{"compound": "freestanding (101)-oriented Hf₀.₅Zr₀.₅O₂ thin film 8 cation layers thick, cut from the ferroelectric orthorhombic Pca2_1 phase", "system": "polar axis c, Hf and Zr in alternate planes, at -3% biaxial strain, bare, faces named by its polarization as cut", "method": "LDA on r²SCAN+rVV10 geometries", "remark": "not checked against measurements; the film left that phase as it relaxed, and what it became depends on the search", "surface excess energy per unit area, averaged over both sides and referenced to the equally strained crystal [J m⁻²]": 2.133, "energy above the unstrained bulk P21/c phase [meV per cation]": 654.3, "vacuum level offset ΔE_vac (positive polar face minus negative polar face) [eV]": -0.17}
{"compound": "perovskite modification of BaTiO₃", "system": "(111) film at +2% biaxial strain, space group Cm, pseudocubic axes a ≤ b ≤ c", "method": "PBEsol", "remark": "the same calculation in PBEsol on the r2SCAN+rVV10 structure missed its lab check", "ε∞,aa": 5.70, "ε^∞_bb": 5.67, "ε∞ along c": 5.67}
{"compound": "W(110) slab with a single Sn-for-W substitution at 2.2 Å depth", "method": "r²SCAN+rVV10 on rescaled rev-vdW-DF2 geometries", "remark": "the same calculation in rev-vdW-DF2 missed its lab check on pure metals", "substitutional energy of Sn at the W site (reference states: crystalline α-Sn and W) [eV]": 1.95, "segregation energy relative to the equivalent site 4.4 Å below the surface (negative if this site is favored) [eV]": 0.19}
{"compound": "orthorhombic Pt₂Al", "space_group": "Pmma", "system": "r2SCAN-relaxed structure, b < c < a", "method": "LAK", "average carrier speed at the Fermi level [×10⁵ m/s]": 3.80}